With RPA@PBEsol//r²SCAN+rVV10, we obtain for SiH3(NMe2) adsorbed on amorphous HfO2 with 6.7 OH per nm² (adsorbed as the whole molecule, 0.84 per square nanometre) (remark: not checked against measurements; one small patch, and a learned potential made the glass) an adsorption energy (negative if bound) of -0.83 eV.
With HSE06-D3//r²SCAN+rVV10, we obtain for acetic acid adsorbed on Si(111), with one H on each top Si atom (adsorbed as the whole molecule, 0.87 per square nanometre) (remark: not checked against measurements; at best metastable, as a reacted form is lower in r2SCAN+rVV10) an adsorption energy (negative if bound) of -0.25 eV.